DFT results

adsorbate-free Al(111), Co atom (in C6H5CoO; bonded to 6 C, and to 3 Al of the surface) of the adsorbed product of the step CoCp(CO)2 → Co(C5H5)(CO)* + CO*, coverage 0.91 × 10¹⁴ cm⁻² / PBEsol ΔSCF on r²SCAN+rVV10 geometries (remark: not checked against measurements; the product may have lower forms; less sure for a transition metal in a compound) / core-level Co 2p3/2 binding-energy shift (relative to Co bonded to 7 C in gaseous CoCp(CO)2, after adding the adsorbate-free surface's work function): -3.15 eV
surface-hydroxylated m-ZrO2(-111) (4.5 OH_br/nm²), Co atom (bonded to 5 C and Co; one of 2 alike) of intact adsorbed dicobalt hexacarbonyl tert-butylacetylene, coverage 0.75 × 10¹⁴ cm⁻² / HSE06 ΔSCF on r²SCAN+rVV10 geometries (remark: not checked against measurements; at best metastable, as a reacted form is lower; less sure, as electrons probably drifted into a level that the hole pulls down; less sure for a transition metal in a compound) / core-level Co 2p3/2 binding-energy shift (relative to Co bonded to 5 C and Co in gaseous CCTBA): -0.60 eV
bare monoclinic HfO2(001), Co atom (bonded to 7 C, and to 2 Hf of the surface) of intact adsorbed CoCp(CO)2, coverage 0.95 per nm² / r²SCAN ΔSCF on r²SCAN+rVV10 geometries (remark: not checked against measurements; the surface is metastable, as it has a lower form; a bond of the surface opens; less sure for a transition metal in a compound) / Co 2p3/2 XPS binding-energy shift relative to the Co with 7 C neighbours in gas-phase CoCp(CO)2: -1.31 eV / initial-state part of the Co 2p3/2 shift (relative to Co bonded to 7 C in gaseous CoCp(CO)2): 0.34 eV / final-state (screening) part of the Co 2p3/2 shift (relative to Co bonded to 7 C in gaseous CoCp(CO)2): -1.65 eV
adsorbate-free Co(0001), surface Co atom (bonded to 9 Co, and to Mg of the adsorbate; 0.1 Å below the adsorbate-free surface's top heavy atom; one of 3 alike) beside intact adsorbed MgCp2, coverage 1.19 × 10¹⁴ cm⁻² / RPBE ΔSCF on r²SCAN+rVV10 geometries (remark: its lab check passed, but had no case like this; partly dissociated, with a bond stretched by over 18%; at best metastable, as a reacted form is lower; about the mean of a spin-split line) / E_B(Co 2p3/2) − E_B(substrate Co 2p3/2): -0.12 eV